{"compound": "Y₂(BF₄)F₅", "space_group": "P2₁/m, No. 11", "method": "HSE06", "computed smallest valence-to-conduction band separation at the same k-point [eV]": 9.66}